Simulation summary

clean Cu(111) surface after addition of 4.6 I/nm², recoil ejection of I from the surface, kick along the outward normal to the I atom, which has 3 I-Cu bonds to the surface and is outermost, 0.66 nm² cell at 0 K
functional: r²SCAN molecular dynamics
remark: this method missed its lab check on differences between elements' cohesive energies; from the kinematics of one elastic head-on hit from behind, so not a sputtering threshold
minimum incident He ion energy to reach the recoil threshold: 25.9 eV
minimum incident Ne ion energy to reach the recoil threshold: 6.49 eV
minimum incident Ar ion energy to reach the recoil threshold: 4.22 eV
minimum incident Kr ion energy to reach the recoil threshold: 3.21 eV
minimum incident Xe ion energy to reach the recoil threshold: 3.07 eV
minimum incident electron energy to transfer the threshold recoil energy: 154 keV